Computed values

We ran rev-vdW-DF2 on a neutral vacant tungsten site in WSiC2 [R3m] (relative to the pure elements, supercell of 28 atoms) (remark: doubtful: it includes the strain energy of another functional's geometry) and found that its defect formation enthalpy ΔH_f is 2.63 eV.
We ran MACE-MPA-0 (machine-learned potential) on a neutral vacant molybdenum site (site 2 of 4) in Mo4STe7 [P1] (relative to the pure elements, supercell of 24 atoms) (remark: doubtful: it includes the strain energy of another functional's geometry) and found that its defect formation enthalpy ΔH_f is 2.13 eV.
When a nickel-for-gold substitution (next to 4 Au and 8 Pd) in TiPd4Au3 [C2/m] (1 out of 12) is calculated with DFT-PBEsol, the ΔE_sub is 0.56 eV.
When a neutral interstitial hydrogen atom in Y8SbAs3Te4 [R-3m] (periodic cell with 32 atoms) is calculated with DFT-PBEsol, the average DOS within approximately ±0.4 eV of the Fermi level is 0.345 states/eV per atom.
When HfZrPt2GaBi [I-4] is calculated with DFT-r2SCAN, the calculated VBM–CBM gap is 1.02 eV.
When VRuO3 [P-1] is calculated with SevenNet-0 (machine-learned potential) (remark: without LO-TO splitting), the highest phonon wavenumber at q = 0 (without LO–TO splitting) is 504 1/cm.
When a neutral Sb interstitial in BaCaSbBr [R-3m] (32-atom cell, from the pure elements) is calculated with DFT-PBEsol, the defect formation enthalpy ΔH_f is 0.81 eV.
When the (11-20) surface of wurtsalt ZnZrN2 [P3m1] (4.9 Å film) is calculated with DFT (LDA), the IP is 4.53 eV.
When Ti3Nb3Rh4Cu4Al2 [Fmm2] is calculated with PET-OMAD-S (machine-learned potential), the compression modulus is 162 GPa.
We ran DFT-PBEsol on the (11-20) facet of Mn2Fe5Co [P-6m2] (4.9 Å thick layer) (remark: doubtful: the cells may differ in a second way, such as a distortion that only some of them made, so their differences needn't come from the stated change) and found that its average nearest-neighbor distance ⟨d_NN⟩ is 2.324 angstrom, its z_max − z_min of the slab's atomic positions is 4.477 angstrom and its shortest interatomic distance d_min is 2.275 angstrom.
When a zirconium-for-tantalum substitution in TaAs2 [C2/m] (dopant: Zr, 16.7%) is calculated with rev-vdW-DF2, the calculated E_LUMO − E_HOMO is 0.000 eV.
We ran DFT-HSE06 on a neutral vacant yttrium site in LaYRu2Zn [Imm2] (periodic cell with 30 atoms) and found that its average DOS within approximately ±0.4 eV of the Fermi level is 0.470 states/eV per atom.